DFT results

With r2SCAN with the coupling to phonons, we obtain for Ti2NbCN2 (R-3m, #166) a Sommerfeld constant γ from r2SCAN of 5.58 mJ/(mol K²).
With r2SCAN with the coupling to phonons, we obtain for Co3BeSi4 (R3m, #160) a Sommerfeld constant γ from r2SCAN of 15.15 mJ/(mol K²).
With r2SCAN with the coupling to phonons, we obtain for Na2LiMgB6C6 (P312, #149) a Sommerfeld constant γ from r2SCAN of 12.71 mJ/(mol K²).
With r2SCAN with the coupling to phonons, we obtain for NbMo6N4 (C2/m, #12) a Sommerfeld constant γ from r2SCAN of 19.24 mJ/(mol K²).
With r2SCAN with the coupling to phonons, we obtain for Mo2Tc5Ge2 (I4/mmm, #139) a Sommerfeld constant γ from r2SCAN of 26.09 mJ/(mol K²).
Calculations on Pr6OsTe2 (P-62m, #189) with r2SCAN with the coupling to phonons yield a Sommerfeld constant γ from r2SCAN of 25.27 mJ/(mol K²).
With r2SCAN with the coupling to phonons, we obtain for Th5Sn3B (P63/mcm) a Sommerfeld constant γ from r2SCAN of 28.46 mJ/(mol K²).
Calculations on ScZr2N3 (P63mc, #186) with r2SCAN with the coupling to phonons yield a Sommerfeld constant γ from r2SCAN of 2.30 mJ/(mol K²).